Crystal & Space group & Theory & Result \\
\hline
ScNbN2 & P63/mmc & r2SCAN & density 6.38 g/cm³; E$_{compound}$ − E$_{competing}$ phases -119 meV atom⁻¹; cohesive energy (E$_{coh}$) 6.88 eV/atom \\
trigonal Mn1 Se2 Ti1 & P$\bar{3}$m1 & r2SCAN & total magnetic moment per atom 0.0 μB per atom \\